Calculated properties

| Formula | Symmetry | System | Theory | Remark | Result |
|---|---|---|---|---|---|
| monoclinic BrMgSbSe2 | C2/m | - | r2SCAN | - | lowest optical phonon at the zone centre (negative if imaginary) 43.93 cm⁻¹; mean lattice thermal conductivity at 300 K 1.500 W/(m K); mean lattice thermal conductivity at 300 K with a single isotope of each element 1.514 W/(m K) |
| triclinic CaMg3N6Ta2 | P1 | lattice fixed to that of CaMg3As2N6 | PBEsol | - | lowest optical phonon at the zone centre (negative if imaginary) 133.9 cm⁻¹; mean electronic relative permittivity 5.476; long-wavelength refractive index (mean over directions) 2.340 |
| KInS2 | P3m1 | - | PET-OMat-S (machine-learned potential) | - | lowest optical phonon at the zone centre (negative if imaginary) 62.96 cm⁻¹ |
| tetragonal Ba10CaLa | I4/mmm | - | r2SCAN | - | lowest optical phonon at the zone centre (negative if imaginary) 30.10 cm⁻¹ |
| rock-salt tantalum carbide | Fm-3m | -1.5% (110) biaxial strain | r2SCAN | - | lowest optical phonon at the zone centre (negative if imaginary) 541.6 cm⁻¹ |
| tetragonal Ag3Mg2Sc2Zn | P-4m2 | - | PBEsol | - | lowest optical phonon at the zone centre (negative if imaginary) 47.53 cm⁻¹; resistivity from phonons at 300 K (in the basal plane) 18.63 μΩ cm; resistivity from phonons at 300 K (along c) 18.45 μΩ cm; electron-phonon coupling constant λ 0.349; electrons' mean free path at 300 K 6.717 nm |
| hexagonal C2PSiV4 | P-6m2 | - | PBEsol | - | lowest optical phonon at the zone centre (negative if imaginary) 151.0 cm⁻¹; resistivity from phonons at 300 K (in the basal plane) 28.08 μΩ cm; resistivity from phonons at 300 K (along c) 31.78 μΩ cm; electron-phonon coupling constant λ 0.497; electrons' mean free path at 300 K 4.045 nm |
| tetragonal FeS (iron(II) sulfide) | P4/nmm | uniaxially strained by +1% along [100] | r2SCAN+D3(BJ) | - | lowest optical phonon at the zone centre (negative if imaginary) 261.0 cm⁻¹ |
| GeB2Se4 | I422 | - | PBEsol | - | lowest optical phonon at the zone centre (negative if imaginary) -79.48 cm⁻¹; mean electronic relative permittivity 13.81; long-wavelength refractive index (mean over directions) 3.716 |
| rhombohedral MgPb3SeTe3 | R3m | - | PET-MAD-S 1.6 (machine-learned potential) | - | lowest optical phonon at the zone centre (negative if imaginary) -34.78 cm⁻¹ |
| trigonal Ca4S5Se3Zn4 | P3m1 | - | PBEsol | - | lowest optical phonon at the zone centre (negative if imaginary) -34.32 cm⁻¹ |
| orthorhombic AgCa2Mg | Amm2 | - | HSE06 | - | lowest optical phonon at the zone centre (negative if imaginary) 83.62 cm⁻¹ |
| trigonal Al2GaN6Y3 | P3m1 | - | HSE06 | - | lowest optical phonon at the zone centre (negative if imaginary) 44.08 cm⁻¹ |
| ScN | P-6m2 | - | r2SCAN | doubtful | lowest optical phonon at the zone centre (negative if imaginary) -133.9 cm⁻¹ |
| cubic C4CuGaN4 | P-43m | uniaxially strained by -0.75% along [111] | PBEsol | - | lowest optical phonon at the zone centre (negative if imaginary) 70.18 cm⁻¹; mean electronic relative permittivity 2.905; long-wavelength refractive index (mean over directions) 1.704; birefringence (extraordinary less ordinary index) -0.007 |
| orthorhombic Al2In4N3P3 | C222 | - | MACE-MPA-0 (machine-learned potential) | - | lowest optical phonon at the zone centre (negative if imaginary) 66.23 cm⁻¹ |
| monoclinic NiTi | P21/m | +2.4% shear deformation between [100] and [010] | r2SCAN | - | lowest optical phonon at the zone centre (negative if imaginary) 154.9 cm⁻¹ |
| rhombohedral CTa2Te2 | R-3m | - | LDA | - | lowest optical phonon at the zone centre (negative if imaginary) 79.78 cm⁻¹ |
| InAl3P3Bi | P3m1 | at 4.5 GPa | PBEsol | - | lowest optical phonon at the zone centre (negative if imaginary) 28.25 cm⁻¹ |
| tetragonal CsK3S2 | P-4m2 | - | MACE-MPA-0 (machine-learned potential) | - | lowest optical phonon at the zone centre (negative if imaginary) 43.85 cm⁻¹ |
| tetragonal Cd4Sr | I4/mmm | lattice fixed to that of SrIn4 | PBEsol | - | lowest optical phonon at the zone centre (negative if imaginary) 26.78 cm⁻¹ |
| GaAlO3 | R32 | - | PBEsol | - | lowest optical phonon at the zone centre (negative if imaginary) 191.2 cm⁻¹; mean lattice thermal conductivity at 300 K 14.07 W/(m K); lattice thermal conductivity across the c axis at 300 K 13.47 W/(m K); lattice thermal conductivity along the c axis at 300 K 15.26 W/(m K); mean lattice thermal conductivity at 300 K with a single isotope of each element 14.17 W/(m K) |
| trigonal As2BaCu2Sr | P-3m1 | - | PET-OMat-S (machine-learned potential) | - | lowest optical phonon at the zone centre (negative if imaginary) 74.06 cm⁻¹ |
| Cu3PTe4 | P-43m | - | LDA | - | lowest optical phonon at the zone centre (negative if imaginary) 50.42 cm⁻¹ |
| trigonal BaLaSb2Zn2 | P-3m1 | - | PET-MAD-S 1.6 (machine-learned potential) | - | lowest optical phonon at the zone centre (negative if imaginary) 66.44 cm⁻¹ |
| monoclinic BaNb2O6 (barium metaniobate) | C2/m | uniaxially strained by -1.6% along [001] | HISS+SOC | - | lowest optical phonon at the zone centre (negative if imaginary) 87.07 cm⁻¹ |
| trigonal CdPb2Se2Te | P-3m1 | - | PBEsol | - | lowest optical phonon at the zone centre (negative if imaginary) 51.61 cm⁻¹ |
| rock-salt zinc oxide | - | uniaxially strained by +1% along [001] | HSE06 | - | lowest optical phonon at the zone centre (negative if imaginary) 199.3 cm⁻¹ |
| hcp cadmium | - | uniaxially strained by -0.75% along [11-20] | HSE06 | - | lowest optical phonon at the zone centre (negative if imaginary) 41.29 cm⁻¹ |
| orthorhombic Cd3SSe4Zn2 | Imm2 | +0.75% (001) biaxial strain | PET-OMAD-S+D3(BJ) (machine-learned potential) | - | lowest optical phonon at the zone centre (negative if imaginary) 34.95 cm⁻¹ |
| rhombohedral La2MgO6Si | R-3 | - | PBEsol | - | lowest optical phonon at the zone centre (negative if imaginary) 39.69 cm⁻¹; mean electronic relative permittivity 4.742; long-wavelength refractive index (mean over directions) 2.178; birefringence (extraordinary less ordinary index) -0.022 |
| hexagonal NiSn | P63/mmc | uniaxially strained by -1.5% along [0001] | r2SCAN | - | lowest optical phonon at the zone centre (negative if imaginary) 136.3 cm⁻¹ |